Calculated properties

Formula & Case & Theory & Remark & Specific surface energy [J m⁻²] & lab value \\
\hline
cubic GaAs & (110) slab, d$_{slab}$ = 16.0 Å & DFT-LDA & doubtful: it includes the strain energy of another functional's geometry & 0.8 & surface energy 0.87 J/m² ((110) face, fracture energy, fracture experiments) \\